DFT results

According to PET-OMat-S (machine-learned potential), Sr₂BaCl₆ (P6̄) (-1.5% (0001) biaxial strain) has an E_strained − E_unstrained of 2.555 meV per atom and a mean in-plane normal stress in the tension-positive convention of -1.011 GPa.
According to DFT-PBE, ordered In₀.₅Al₀.₅Sb (Pmn2₁) (-0.75% (100) biaxial strain) has an E_strained − E_unstrained of 0.996 meV per atom and a mean in-plane normal stress in the tension-positive convention of -0.644 GPa.
According to DFT-PBEsol, ScInO3 (R3c) (+1% biaxial strain in the (0001) plane) has an E_strained − E_unstrained of 2.341 meV per atom and a mean in-plane normal stress in the tension-positive convention of 3.208 GPa.
At the DFT (LDA) level, ordered PbTe₀.₅S₀.₅ (R3̄m) (+2% [112̄0] uniaxial strain) shows an E_strained − E_unstrained of 1.967 meV per atom and a σ_uniaxial (tensile > 0) of 1.141 GPa.
At the MACE-MPA-0 (machine-learned potential) level, NiPt₂CoSi₄ (Pm) (+1.5% (001) biaxial strain, out-of-plane dimension fixed) shows an E_strained − E_unstrained of 7.129 meV per atom and a mean in-plane normal stress in the tension-positive convention of 5.385 GPa.
At the PET-MAD-S 1.6 (machine-learned potential) level, ordered In₀.₇₅Ga₀.₂₅N (C2/m) (-1.6% (001) biaxial strain) shows an E_strained − E_unstrained of 6.899 meV per atom and a mean in-plane normal stress in the tension-positive convention of -6.030 GPa.
At the PET-OMat-S (machine-learned potential) level, AlNbO4 (Cmmm) (+2% biaxial strain in the (001) plane) shows an E_strained − E_unstrained of 9.910 meV per atom and a mean in-plane normal stress in the tension-positive convention of 7.142 GPa.
According to MACE-MPA-0 (machine-learned potential), HgZnSSe (Pmm2) (+3% (001) biaxial strain) has an E_strained − E_unstrained of 6.833 meV per atom and a mean in-plane normal stress in the tension-positive convention of 1.436 GPa.
According to MACE-MPA-0 (machine-learned potential), NiCo₂Si₆ (P3̄m1) (-1.2% (112̄0) biaxial strain) has an E_strained − E_unstrained of 3.988 meV per atom and a mean in-plane normal stress in the tension-positive convention of -4.169 GPa.
At the SevenNet-l3i5 (machine-learned potential) level, B1 aluminum nitride (-1% [111] uniaxial strain) shows an E_strained − E_unstrained of 1.630 meV per atom and a σ_uniaxial (tensile > 0) of -6.239 GPa.
At the PBE+D3(BJ)-ATM level, TiZrS₂Se₂ (P3m1) (-4.5% (0001) biaxial strain) shows an E_strained − E_unstrained of 38.81 meV per atom and a mean in-plane normal stress in the tension-positive convention of -6.884 GPa.
According to DFT-PBE, A15 Mo3Pt (Pm-3n) (-1% biaxial strain in the (111) plane) has an E_strained − E_unstrained of 2.010 meV per atom and a mean in-plane normal stress in the tension-positive convention of -2.254 GPa.
At the MS2 level, In4PAs3 (P-43m) (+1.6% uniaxial strain along [111]) shows an E_strained − E_unstrained of 2.124 meV per atom and a σ_uniaxial (tensile > 0) of 1.562 GPa.
According to rigid-ion Morse (force field), GeZrO₄ (Cmmm) (+2% [010] uniaxial strain) has an E_strained − E_unstrained of 7.426 meV per atom and a σ_uniaxial (tensile > 0) of 10.48 GPa.
At the DFT-PBEsol level, Li₅NCl₂ (R3̄m) (+1.5% strain along the [11̄00] axis, no transverse cell relaxation) shows an E_strained − E_unstrained of 0.774 meV per atom and a σ_uniaxial (tensile > 0) of 1.216 GPa.
At the PET-OMAD-S (machine-learned potential) level, Ti₃CN₂ (P3̄m1) (+0.5% (112̄0) biaxial strain) shows an E_strained − E_unstrained of 0.816 meV per atom and a mean in-plane normal stress in the tension-positive convention of 2.715 GPa.